Simulation summary

## MgZnO2 (Pmc21) with Sn on 12.5% of the Mg sites (2.6×10²¹ cm⁻³), ordered alloy, periodic array of neutral dopants, at the undoped r2SCAN lattice, no spin-orbit coupling
LAK on r2SCAN geometries results
remark: not checked against measurements; the host is distorted throughout the cell
computed mean energy of the Sn s level in the gap (above the valence band edge): 1.54 eV
computed bottom of the Sn s level in the gap (above the valence band edge): 1.15 eV
computed top of the Sn s level in the gap (above the valence band edge): 1.69 eV
filling of the Sn s level in the gap: 100 %
share on Sn of the Sn s level in the gap: 32 %